Calculated properties

Si-CH₃-capped amorphous SiO₂ with 4.1 groups per nm², one impact of a neutral 15 eV Ar atom, incident along the normal, aimed at a point 0.1 Å from the highest Si atom, on a line that passes 1.28 Å from H 1.7 Å above the top and 1.40 Å from C 0.8 Å above the top, slab at 0 K, at the moment of the greatest force on the projectile; RPBE on r²SCAN geometries (remark: not checked against measurements; one trajectory, not a mean; a learned potential made the glass); potential energy (relative to the slab at rest and the projectile far away) 8.93 eV
amorphous In-Ga-Zn oxide (In:Ga:Zn = 3:1:1), O atom (neighbours Zn at 1.95 Å (which has 4 O), In at 2.11 Å (5 O), In at 2.15 Å (6 O), In at 2.20 Å (6 O); 2.27 Å from the defect) at an O vacancy with one H 3.9 Å away (charge +1; as H on metal; the missing O was bonded to 1 In and 3 Zn; the metals nearest to the vacant site are Zn at 2.0 Å, Zn at 2.1 Å, Zn at 2.4 Å, In at 2.5 Å and In at 3.0 Å); r2SCAN (remark: not checked against measurements; a learned potential made the glass; without the cell's charged background, about 0.2 eV higher per unit of positive charge; with the core hole its sign may differ); initial-state O 1s binding-energy shift (relative to its element's mean in the defect-free film) 0.48 eV; initial-state O 1s binding-energy shift (relative to the same atom without the defect) 0.89 eV
bare Mo(110) surface, band of the rock of CH3 bonded to C (mixed with the C-C stretch of CH3 bonded to C; the 3rd highest in wavenumber of 3 such; 2 modes per cell) at the reacting site after the step AlMe2(OiPr) → AlMe(OiPr)* + Me*, 1.1 nm² cell; r²SCAN+rVV10 (remark: such values missed their lab check in r2SCAN+rVV10; the product may have lower forms); harmonic wavenumber (intensity-weighted mean) 912 cm-1; harmonic wavenumber with D in place of H 685 cm-1
HfSiO4 in I41/amd, B on Si's site next to a vacancy of O, charge +1; r2SCAN (remark: such values missed their lab check, which had only other elements; the frozen core may make Hf's shifts 10 to 20% too large); initial-state Hf 4f binding-energy shift from the perfect crystal (one atom 2.7 Å from the defect's centre) 0.46 eV; initial-state Hf 4f binding-energy shift from the perfect crystal (one atom 3.3 Å from the defect's centre) 0.60 eV; initial-state Hf 4f binding-energy shift from the perfect crystal (one atom 3.4 Å from the defect's centre) 0.11 eV; initial-state Hf 4f binding-energy shift from the perfect crystal (one atom 3.8 Å from the defect's centre) 0.56 eV